PBEsol predicts that a substitutional Se impurity at the S site in Ti₅As₂S (space group Pbam, no. 55) (site fraction 1/4) has a substitution energy E_sub of 1.23 eV.
PBEsol gives the (110) surface of TiRu₂Ge (space group Fm3̄m, no. 225) (film 6.4 angstroms in thickness) (remark: doubtful) an average DOS within approximately ±0.2 eV of the Fermi level of 0.757 states/eV per atom.
r²SCAN gives the (110) surface of Mg₄AgIn₅ (space group P4/mmm, no. 123) (film 9.1 angstroms in thickness) a mean nearest-neighbour (NN) spacing of 3.063 Å, a film thickness (nucleus to nucleus) of 7.134 Å and a minimum atomic pair distance r_min of 2.856 Å.
r²SCAN gives Nb₂VAu (space group P4/mmm, no. 123) an average DOS within approximately ±0.2 eV of the Fermi level of 0.850 states/eV per atom and a mean Fermi velocity ⟨vF⟩ of 3.963 10⁵ m/s.